With r²SCAN+rVV10, we obtain for Sc4Mg3 in I4/mmm a formation enthalpy of -0.04 eV/atom.

Calculations on rhombohedral Ba3Lu4O9 in R3, No. 146 with DFT-r2SCAN yield a formation enthalpy of -3.49 eV/atom.

Calculations on monoclinic O64SbSi31 in C2, No. 5 with DFT-r2SCAN yield a formation enthalpy of -2.94 eV/atom.

With DFT-r2SCAN, we obtain for orthorhombic Ho4Ni3Zn in Pmm2, No. 25 a formation enthalpy of -0.42 eV/atom.

Calculations on monoclinic Cu2Hg3S4 in C2/c, No. 15 with DFT-r2SCAN yield a formation enthalpy of -0.20 eV/atom.

Calculations on Be5Te3Se2 in C2 with DFT-r2SCAN yield a formation enthalpy of -0.63 eV/atom.

With r²SCAN+rVV10, we obtain for Zn2Sn2Sb3N in C2 a formation enthalpy of 0.03 eV/atom.

Calculations on cubic NaZr63 in Im-3m, No. 229 with MS2 yield a formation enthalpy of 0.12 eV/atom.

Calculations on rhombohedral Bi7Ca12Ge12O48Sb in R3, No. 146 (NM calculation) with r²SCANh yield a formation enthalpy of -2.19 eV/atom.

With r²SCAN+rVV10, we obtain for FeSn16(BF4)7F28 in Cm a formation enthalpy of -2.69 eV/atom.

Calculations on ZnAlON in P3m1 with DFT-r2SCAN yield a formation enthalpy of -1.69 eV/atom.

Calculations on WMo7Se16 in Cm with r²SCAN+rVV10 yield a formation enthalpy of -0.74 eV/atom.

With DFT-HSE06, we obtain for orthorhombic GdO6SbTi in Pna2_1, No. 33 a formation enthalpy of -2.69 eV/atom.

Calculations on rhombohedral Co10CrMn4Si5 in R-3m, No. 166 with DFT-r2SCAN yield a formation enthalpy of -0.46 eV/atom.

With r²SCAN+rVV10, we obtain for rhombohedral DySbSeTe2 in R3m, No. 160 a formation enthalpy of -1.04 eV/atom.

With DFT-r2SCAN, we obtain for CuCd2AlS4 in I-4 a formation enthalpy of -0.88 eV/atom.

With r²SCAN+rVV10, we obtain for monoclinic AuCsSe3Si in C2/m, No. 12 a formation enthalpy of -0.76 eV/atom.

With r²SCAN+rVV10, we obtain for ZrMoN in P4/nmm a formation enthalpy of -1.33 eV/atom.

Calculations on Ce3CuSi2 in Pnma with r²SCAN+rVV10 yield a formation enthalpy of -0.56 eV/atom.

Calculations on orthorhombic rubidium triiodoplumbate (RbPbI3) in Pnma, No. 62 with r²SCAN+rVV10 yield a formation enthalpy of -1.15 eV/atom.

With optB86b-vdW, we obtain for orthorhombic CuS4Ta2 in Pmn2_1, No. 31 a formation enthalpy of -1.02 eV/atom.

With HSE06+D3, we obtain for Cu2In2Se3S in C2 a formation enthalpy of -0.56 eV/atom.

With DFT-r2SCAN, we obtain for Sr8Pd23HfO32 in I-4m2 a formation enthalpy of -1.40 eV/atom.

Calculations on orthorhombic HgNi2Y6 in Immm, No. 71 with DFT-r2SCAN yield a formation enthalpy of -0.33 eV/atom.